## amorphous SiO2 with 4.1 OH/nm², reaction C4H10O3P* + H* → C4H10 + HO3P* at a full inhibitor layer of butylphosphonic acid (bound by BuPO3H2 + OH* → PC4H10O3* + H2O; 3.4 per nm²), A = 1.45 nm² per cell
transition-state theory on optB88-vdW//r2SCAN+rVV10 results
remark: r2SCAN+rVV10 missed its lab check on layers' densities and losses; one patch of a glass that a learned potential made; the slab has a lower form; with estimated vibrations
log10 of the first-order rate constant of the forward reaction in s⁻¹ at 250 °C: -16.8

## aqueous Si-N scission with OH⁻ as the etching species (Si(CH3)2(NH2)-NHSiH3 cluster for SiCN), microsolvated by 3 extra waters, 1 mol/L etchant, associative route
LC-ωPBE-D3(BJ)/SMD//B3LYP-D4 results
remark: this method missed its lab check; ωB97M-V's Si-N barriers are far below those from measured etch rates
ΔG‡(25 °C, largest rise from reactants or any earlier minimum): 90.2 kJ/mol
lg(k/s⁻¹) per bond from Eyring theory at 25 °C and c(etchant) = 1 mol/L: -3.0

## GeH(SiH3)F-H + H2O2 reaction (aqueous Ge-H oxidation, cluster model of SiGe), 3 additional explicit water molecules, 1 M etchant, stepwise oxidation
PBE0-D3(BJ)/SMD//B3LYP-D4 results
remark: this method missed its lab check; the change with temperature is unreliable; ωB97M-V's barriers for Ge and SiGe are far above those from measured etch rates
lg(k/s⁻¹) per bond from Eyring theory at 80 °C and c(etchant) = 1 mol/L: -7.3

## solid Al(iPr-guan)(NMe2)2, molecular solid, P21/c, 4 f.u. per primitive cell
r2SCAN+rVV10//rev-vdW-DF2 results
remark: the same calculation in rev-vdW-DF2 missed its lab check on differences between like compounds
E_sub (no ZPE or thermal corrections): 116.7 kJ/mol
subl. enthalpy (298 K, ΔE_static − 2RT approximation): 111.8 kJ/mol

## reaction cyclo[C(C(C)2)CHCHC(CH2)CHCH]* → cyclo[C(CC)CHCHC(CH2)CHCH]* + C* on Ru(0001)
RPBE//rev-vdW-DF2 results
activation barrier relative to the adsorbed reactant: 1.11 eV

## β-Si3N4(0001) with 6.0 OH and 6.0 NH per nm², reaction O-H* + Hf(OiPr)4 → O-Hf(OiPr)3* + iPrOH (Hf(OiPr)4 = tetraisopropoxohafnium), 1.50 nm² cell
r2SCAN+rVV10 results
remark: this method missed its lab check on barriers; the slab has a lower form
reaction barrier from the adsorbed state: 0.39 eV
transition-state energy referenced to the reactants at infinite separation: -1.32 eV

## wurtzite GaN with Y on 33.3% of the cation sites, (0001) film at +1% biaxial strain, one quasi-random Ga32Y16N48 cell, single domain
r2SCAN+rVV10 results
clamped-ion contribution to the piezoelectric constant e33: -0.74 C/m2
internal-strain contribution to the piezoelectric constant e33: 2.78 C/m2
clamped-ion elastic stiffness constant c33: 327 GPa

## amorphous InGaZnO4, O atom (bonded to 2 In and 1 Ga; 2.60 Å from the defect) at an O vacancy (charge 0; the missing O was bonded to 3 In and 1 Zn; nearest metals In at 1.7 Å, Zn at 1.7 Å, In at 2.3 Å, In at 2.6 Å and Ga at 3.6 Å)
HSE06 on r2SCAN geometries results
remark: such values missed their lab check; a learned potential made the glass
¹⁷O C_Q: 6.37 MHz

## isolated Ru adatom on Mo(110) with 25% Ta in the top layer
r2SCAN+rVV10 results
remark: the added element's arrangement is assumed
nearest-neighbour distance to Mo at the preferred adsorption site: 2.38 Å
height above the topmost atom of the clean surface at the most stable adsorption site: 1.72 Å
atoms-in-molecules (AIM) charge at the lowest-energy site: -0.69 e
adatom local spin magnetic moment, magnitude, by Hirshfeld analysis at the energetically most favourable site: 0.00 μB

## monoclinic hafnium oxide, Na_i center
hybrid DFT (HSE06) results
remark: a lower state may be missing; the carriers may be the host's own; the host's gap may be too narrow; this method missed its lab check
ε(+/0) − Ev: 5.42 eV
Ec − ε(+/0): 0.26 eV

## an antiparallel bilayer of PtS2 in AbC AcB stacking, at -4% biaxial strain, sites lettered from the bottom, anions in capitals
rev-vdW-DF2 with spin-orbit coupling results
remark: not checked against measurements
difference in mean electrostatic potential at the atomic sites (upper layer minus lower): 85.2 mV

## the reaction Ni(CH3NC(CH3)NCH2)* → Ni* + CH3NC(CH3)NCH2* on Ni(111)
harmonic transition-state theory on optB88-vdW//rev-vdW-DF2 results
remark: the same calculation in rev-vdW-DF2 missed its lab check on barriers
log₁₀ of the forward rate constant kf (s⁻¹) at 200 °C: 8.5
log₁₀ of the forward rate constant kf (s⁻¹) at 300 °C: 9.2
log₁₀ of the forward rate constant kf (s⁻¹) at 400 °C: 9.7
log10 of the reverse rate constant in s⁻¹ at 300 °C, per site at unit coverages: 10.6